DFT-r2SCAN run on Sc4C2ON [I-4m2] finished: formation energy = -1.68 eV/atom
r2SCAN+rVV10 run on C6H7ClN4O2 [C2/c] finished: formation energy = -0.11 eV/atom
r2SCAN+rVV10 run on bromine pentafluoride [Cmc2_1] finished: formation energy = -1.03 eV/atom
DFT-r2SCAN run on SrAl [Cmcm] finished: formation energy = -0.21 eV/atom
DFT-r2SCAN run on Y2MnFeSi2 [P-4m2] finished: formation energy = -0.59 eV/atom
r2SCAN+rVV10 run on BaSrAu [C2/m] finished: formation energy = -0.50 eV/atom
DFT-r2SCAN run on Y2IrPd [P4/mmm] finished: formation energy = -0.90 eV/atom
r2SCAN+U run on Ra2Cu3O4Br2 [I4/mmm] finished: formation energy = -1.65 eV/atom
r2SCAN+rVV10 run on EuYbInS4 [Pnma] finished: formation energy = -1.79 eV/atom
r2SCAN+U+rVV10 run on Cu3O2(AsF6) [C2/m] finished: formation energy = -1.54 eV/atom
DFT-r2SCAN run on Sc3ZnGa3Ge2 [P-62m] finished: formation energy = -0.58 eV/atom
r2SCAN+rVV10 run on GdDyS2Cl2 [Pmm2] finished: formation energy = -2.52 eV/atom
r2SCAN+rVV10 run on La6Ir2AuTe3 [C2/m] finished: formation energy = -1.31 eV/atom
DFT-r2SCAN run on ZrNi2P2 [P-3m1] finished: formation energy = -1.00 eV/atom
DFT-r2SCAN run on Pt2Cu5Al [Pbam] finished: formation energy = -0.37 eV/atom
DFT-r2SCAN run on Nb2MnNi3 [P6_3/mmc] finished: formation energy = -0.19 eV/atom